Computed values

Sr₃As₁₄ (P2₁/c, monoclinic) by DFT (r2SCAN) => incompressibility 22 GPa